First-principles data

Ru3PtPdNi (Pmm2)
functional: GGA-PBE
maximum first-shell Pd–neighbour separation r_max: 2.790 Å

monoclinic platinum palladium nickel silicide (PtPd₂Ni₃Si₃) (No. 6), -2% (001) biaxial strain
functional: GGA-PBE
maximum first-shell Pd–neighbour separation r_max: 2.985 Å
strain along the (001) plane normal: 2.661 %

orthorhombic cobalt palladium germanide (CoPdGe₂) (No. 31), under uniaxial strain of -1.5% in the [100] direction
functional: GGA-PBEsol
maximum first-shell Pd–neighbour separation r_max: 2.906 Å
average lateral strain: 0.617 %

Pd2Ag7Cu3Sn4 (Pm), -2.4% uniaxial strain along [001]
functional: GGA-PBEsol
maximum first-shell Pd–neighbour separation r_max: 3.044 Å
average lateral strain: 1.001 %

orthorhombic SnPd
functional: r²SCAN
maximum first-shell Pd–neighbour separation r_max: 3.171 Å

orthorhombic intermetallic MnPd₂ (No. 62), under uniaxial strain of +1.5% in the [001] direction
functional: GGA-PBEsol
maximum first-shell Pd–neighbour separation r_max: 2.775 Å
average lateral strain: -0.469 %

PdPtNi2O4 (C2/m), +2.4% biaxial strain in the (100) plane
functional: DFT-LDA
maximum first-shell Pd–neighbour separation r_max: 1.961 Å
strain along the (100) plane normal: -1.459 %

orthorhombic platinum palladium silicide (PtPdSi₂) (No. 31), under uniaxial strain of +1.6% in the [100] direction
functional: GGA-PBEsol
maximum first-shell Pd–neighbour separation r_max: 2.897 Å
average lateral strain: -0.606 %